YPt2Si2 (I4/mmm, no. 139) / r²SCAN / near-Fermi-level density of states (DOS, window half-width ≈ 0.2 eV) 0.516 states/eV per atom
In4N3Sb (Pm, no. 6) / HSE / calculated bandgap energy 0.00 eV
Ga4AlN4As (Imm2, no. 44) / r2SCAN+SOC / formation enthalpy -0.58 eV atom⁻¹
La2Ag2O5 (C2/m, no. 12), (100)-plane biaxial strain: -4.5% / SevenNet-l3i5 (machine-learned potential) / average volume per atom 14.9 A^3/atom
CdHg3Zn4Te8 (P3m1, no. 156) / GW (G0W0 from r2SCAN) / calculated bandgap energy 0.81 eV
AcLuO2Se (C2/m, no. 12) / r²SCAN / density ρ 8.713 g/cm^3 / mean NN distance 2.442 Å / cell length a 15.72 Å / b lattice parameter 3.977 Å / cell length c 6.942 Å / ∠(a, c) of the conventional cell 115.7 degrees
VGeO4 (I-4) / GGA-PBEsol / lowest optical-branch frequency at the BZ center (negative for an imaginary mode) 119.5 1/cm
RhIr7 (Fm-3m, no. 225) / BEEF-vdW / average volume per atom 14.6 A^3/atom
Pb3O4 (Pbam, no. 55) / HSE / calculated E_g^dir 2.575 eV
MgZn2CdTe4 (Pm) / WC / direction-averaged hole mass m_h (harmonic mean) 0.225 m_0 / largest normal-mode wavenumber at the simulation cell's Brillouin-zone center 269.4 1/cm / energy of mixing ΔE_mix (reference states: MgZn3Te4 and MgCd3Te4, both in space group Amm2) 7.438 meV atom⁻¹
Cu5Sn (C2, no. 5) / r²SCAN / near-Fermi-level density of states (DOS, window half-width ≈ 0.2 eV) 0.276 states/eV per atom
Ir2InCd (P4/mmm, no. 123) / GGA-PBEsol / near-Fermi-level density of states (DOS, window half-width ≈ 0.2 eV) 0.286 states/eV per atom / average Fermi velocity 8.000 10⁵ m/s / arithmetic mean of the Voigt and Reuss shear moduli 72.77 GPa / Young's modulus E in the Hill approximation 194.2 GPa / elastic tensor component C11 249.4 GPa / elastic tensor component C12 171.8 GPa